DFT results

Calculations on La$_6$Pt$_2$Au (space group No. 162) with r2SCAN meta-GGA yield a V/N of 35.2 Å3/atom.

With TPSS, we obtain for Ca4Ir2PdPtN4 (space group Fmmm) an electronic density of states near the Fermi level (within about 0.4 eV) of 0.353 states/eV per atom.